Calculated properties

The initial uptake of MoCl5 after the inhibitor tris(dimethylamino)(methyl)silane (100 Pa; a layer with a one-molecule gap in each cell wherever it stays) on bare Mo(110) versus amorphous Si3N4 with 4.3 NH2 and 4.3 NH per nm² (precursor at 10 Pa) was studied in transition-state theory on r2SCAN+rVV10 (no better than guessing on published processes) (remark: this method missed its lab check on sticking probabilities; first steps on ideal surfaces, not a film's selectivity; one patch of a glass that a learned potential made; the slab has a lower form; this approach missed its lab check on selectivity; uptake on Mo(110) may be too high; uptake on Si3N4 may be too high), where its log10 of the uptake rate ratio of Mo(110) to Si3N4 at 250 °C equals 0.0 and its log10 of the uptake rate ratio of Mo(110) to Si3N4 at 400 °C equals 0.1.
HfO2:B (Pca2₁, 12.5% cation-site substitution, 3.12% of O sites vacant for charge balance) (stress-free, one quasi-random Hf28B4O62 cell, single domain, axis 1 the long one and 3 along the polarization as counted from fluorite) was studied in DFT (r2SCAN) (remark: not checked against measurements), where its stiffness coefficient C11 equals 297 GPa, its stiffness coefficient C22 equals 310 GPa, its stiffness coefficient C33 equals 356 GPa, its stiffness coefficient C23 equals 98 GPa, its stiffness coefficient C13 equals 91 GPa and its stiffness coefficient C12 equals 95 GPa.
Within B2GP-PLYP-D3(BJ)//ωB97X-D3(BJ), the gas-phase dissociation PH2(SMe) → PH2 + SMe (remark: not checked against measurements) is found to have a 0 K bond dissociation energy of 2.64 eV.
A Ga atom (bonded to 5 O; to 4 O without the defect; 2.60 Å from the defect) at interstitial H (charge -1; as a hydroxyl; nearest metals Ga at 2.6 Å, Ga at 2.7 Å, Zn at 2.8 Å, In at 2.9 Å and In at 3.0 Å) in amorphous InGaZnO4 of low density (5.53 g/cm³) was studied in DFT (r2SCAN) (remark: such values missed their lab check; a learned potential made the glass; metals trap two of the electrons, and in HSE06 such forms are almost never as stable as charge +1; includes a lasting rearrangement of the glass), where its NQCC C_Q for Ga-71 equals -17.1 MHz and its quadrupolar asymmetry equals 0.64.
Within DFT (r2SCAN), Co on Hf's site in monoclinic HfO2 (P21/c) (net spin 5 μB at charge 0 and 4 μB at charge -1) (remark: the same atoms are lower as another defect; the spin is unsure; the host also self-traps holes; such barriers missed their lab check, and real ones can be far lower) is found to have a height of the crossing point above the initial-state minimum in the configuration coordinate diagram, hole capture at q = -1 of 0.00 eV and a ΔEb for h⁺ capture (Marcus), initial charge state -1 of 0.00 eV.
Mn in an interstitial position (Mn_i) in Si (charge +1, spin 2, about C3v symmetry, nucleus: Si with 4 Si at 2.34 to 2.35 Å, 4.81 Å from the atom with the most spin, mean of 3 alike) was studied in r2SCAN on HSE06 geometries, where its ∫(ρ↑ − ρ↓) dV over the atom's Voronoi cell equals 0.018 electrons.
The etch step (*O)3Si(OH) + HCl(g) + H2O(g) → (*O)3SiCl + H2O(g) + H2O(g) (HCl replacing OH, with H2O as the proton's relay) on amorphous SiO2 surface bearing 4.1 OH per square nanometre (at a site where one Si atom starts bonded to O at 1.59, O at 1.61, O at 1.64, O at 1.65 Å, 1.45 nm² cell) was studied in ωB97M-V//r2SCAN+rVV10 (remark: r2SCAN+rVV10 missed its lab check on barriers; a higher saddle may lie on the way; one patch of a glass that a learned potential made; one site of one small amorphous model; the saddle covers only a later part of the step; the saddle covers only part of the step; the surface is metastable, as it has a lower form), where its reverse reaction barrier with the products still adsorbed equals 0.36 eV.
Within hybrid DFT (HSE06), free-standing 1T-SnS2 monolayer with O at the S site (remark: the defect holds the carrier little better than the perfect sheet does; such values missed their lab check) is found to have a (2+/0) CTL above the VBM of 0.01 eV, a (2+/0) CTL below the CBM of 2.51 eV and a Fermi-level position of the +2/0 charge-state transition, with the vacuum level as zero of -7.43 eV.
decomposition of adsorbed CH3C(CH2)(CH3)N to adsorbed CH3C(CH3)N and adsorbed CH2 on the W(110) surface was studied in harmonic transition-state theory on optB88-vdW//rev-vdW-DF2 (remark: the same calculation in rev-vdW-DF2 missed its lab check on barriers), where its log10 of the forward rate constant in s⁻¹ at 200 °C equals 7.8, its log10 of the forward rate constant in s⁻¹ at 300 °C equals 8.8, its log10 of the forward rate constant in s⁻¹ at 400 °C equals 9.5 and its log10 of the reverse reaction rate per site in s⁻¹ at unit coverages and 300 °C equals 4.1.
the gas-phase reaction MoO2Br2 + SiH3OH → MoO(OSiH3)(OH)Br2 (second reactant: a molecular model of a lone silanol, in its smallest model; surface modeled: silica) was studied in CCSD(T)//ωB97X-D3(BJ) (remark: not checked against measurements; its basis overbinds saddles with such heavy atoms, so the barrier is probably too low), where its enthalpy barrier at 298 K with respect to the free reactants on the singlet potential energy surface equals 69.0 kJ/mol.
Within RPBE, H at the coincidence interface of Ir(111) with bcc Ta(110) (one solute atom per 0.77 nm², matched at 6:5 surface cells, rotated by 19.5°, Ta strained by 0.8% and -1.3%) (remark: the same calculation in r2SCAN missed its lab check; an idealized interface, with no sites tried inside the Ta; the conductor would break within itself first) is found to have a solute-induced change in the work of separation per solute atom in the Rice-Wang model, solute on the Ta side after fracture (negative = embrittling) of -0.78 eV.
the gas-phase dissociative ionization e⁻ + Al(hfac) → Al + hfac⁺ (rearranged) + 2 e⁻ (hfac: hexafluoroacetylacetonato) was studied in ωB97M-V//ωB97X-D3(BJ) (remark: not checked against measurements), where its thermodynamic threshold (T = 0 K) equals 15.33 eV.
K in an interstitial position (K_i) in InP was studied in r2SCAN+rVV10, where its shortest K–In separation, defect charge +1 equals 2.82 Å.
Within rev-vdW-DF2, the reaction TaH2(Cp)* → TaH2* + (Cp)* on N-terminated ε-TaN(10-11) (remark: this method puts whole depositions too far uphill) is found to have a ΔrE for separately adsorbed species of 1.04 eV.
Within rev-vdW-DF2, the RuHCl(CO)3* + H* -> RuCl(CO)3* + H2* step on the Al-terminated RuAl(100) slab (remark: this method missed its lab check) is found to have an ETS − EIS, with the reactants adsorbed separately as the initial state of 1.09 eV.
Al(CH3)2F adsorbed on Mo(321) was studied in r2SCAN+rVV10//rev-vdW-DF2 (remark: the same calculation in rev-vdW-DF2 missed its lab check on binding energies), where its ΔG_ads (harmonic approximation, 200 °C, 10 Pa) equals -1.42 eV, its ΔG_ads (harmonic approximation, 300 °C, 10 Pa) equals -1.13 eV and its ΔG_ads (harmonic approximation, 400 °C, 10 Pa) equals -0.84 eV.
Within optB88-vdW//r2SCAN+rVV10, the reaction [C2H5S]* + MoCl5 → Cl* + [C2H5S]MoCl4 at a full inhibitor layer of ethanethiol (bound by EtSH + OH* → C2H5S* + H2O; 4.5 per nm²) on amorphous Al2O3 with 7.2 OH per nm² (1.11 nm² cell) (remark: not checked against measurements; one patch of a glass that a learned potential made; the slab has a lower form) is found to have a reaction energy with the products still adsorbed, referenced to the separated reactants of -1.22 eV and a reaction energy from the separated reactants to the separated products of -0.64 eV.
Within PBE0-D3(BJ)//ωB97X-D3(BJ), the gas-phase dissociative ionization e⁻ + SbF → Sb + F⁺ + 2 e⁻ (remark: not checked against measurements) is found to have a thermodynamic threshold (T = 0 K) of 21.50 eV.
Within rev-vdW-DF2, an ordered monolayer of the phosphonic acid C8H19O3P (R-PO(OH)2 → RPO3* + H2, R = octyl) on adsorbate-free TiN(100) (4.48 molecules per nm², 2 per cell) (remark: this kind of calculation missed its lab check) is found to have a monolayer height, measured from the uncoated surface's highest atom to the molecules' highest atom with H omitted of 10.8 Å.
Within DD-PBE0 on r2SCAN+rVV10 geometries, Hf-substituted perovskite CaTiO3 (7 Hf on Ti sites per 8 formula units) (one quasi-random cell, stress-free, space group P-1) (remark: not checked against measurements) is found to have a calculated band gap of 5.40 eV.
Within hybrid DFT (HSE06), ZrO2:Sb (Pca2₁, 12.5% cation-site substitution, 3.12% of O sites vacant for charge balance) (stress-free, one quasi-random Zr28Sb4O62 cell) (remark: not checked against measurements) is found to have a mean electronic dielectric constant of 4.82.
Within RPBE//rev-vdW-DF2, the reaction CH3CH2C(O)CHCHCHC* + O* → CH3CH2C(O)CHCCHC* + OH* on Ru(0001) is found to have an ETS − EIS, with the reactants adsorbed separately as the initial state of 1.68 eV.
Within HSE06 on r2SCAN geometries, an In atom (bonded to 5 O; to 6 O without the defect; 3.32 Å from the defect) at interstitial H (charge -1; as H on metal; nearest metals In at 1.8 Å, Zn at 2.2 Å, Zn at 2.5 Å, Zn at 3.2 Å and In at 3.3 Å) in amorphous InGaZnO_x (In/Ga/Zn molar ratio 5/1/6) (remark: such values missed their lab check, which had only other elements; a learned potential made the glass; usually not the lowest form at this charge) is found to have a C_Q (e²qQ/h) of ¹¹⁵In of 331 MHz.
Within rev-vdW-DF2, Al(CH3) + H → Al + CH4 (all species adsorbed on Al-terminated Al3Ti(110)) (remark: a lower path, on which other bonds change too, may exist) is found to have a transition-state Al–C bond length for the bond being broken of 2.18 Å, a length of the forming C-H bond in the transition state of 1.44 Å, an absolute value of the transition-state imaginary frequency, frozen slab of 1358 1/cm, a net charge on the adsorbate at the saddle point (Bader partitioning) of -0.19 e and an E_ZPE(TS) − E_ZPE(IS) of -0.03 eV.